Calculated properties

r2SCAN+rVV10 run on pristine GaN (10-10) facet, Si atom (in C3H9Si; bonded to 3 C, and to N of the surface) of the adsorbed product of the step SiMe3(NMe2) → SiMe3* + NMe2*, coverage 1.01 per nm² (remark: the product may have lower forms) finished: shortest bond length Si-C = 1.86 Å, longest bond length Si-C = 1.91 Å, bond length Si-N (to the surface) = 1.80 Å, height above the adsorbate-free surface's top heavy atom = 1.9 Å
r2SCAN+rVV10 run on pristine AlN (10-10) facet, Si atom (in C3H9Si; bonded to 3 C, and to N of the surface) of reacted SiMe3Cl (split into C3H9Si (on Al and N) and Cl (on Al)), coverage 1.08 per nm² (remark: other products may be lower) finished: shortest bond length Si-C = 1.87 Å, longest bond length Si-C = 1.95 Å, bond length Si-N (to the surface) = 1.78 Å, height above the adsorbate-free surface's top heavy atom = 1.9 Å
r2SCAN+rVV10 run on TaN(100) (cubic, clean, distorted), Si atom (in C3H9Si; bonded to 3 C, and to N of the surface) of reacted SiMe3(NMe2) (split into C3H9Si (on N) and C2H6N (on Ta)), coverage 0.65 per nm² (remark: the thin slab distorts; the surface is metastable, as it has a lower form; other products may be lower) finished: shortest bond length Si-C = 1.87 Å, longest bond length Si-C = 1.90 Å, bond length Si-N (to the surface) = 1.77 Å, height above the adsorbate-free surface's top heavy atom = 2.1 Å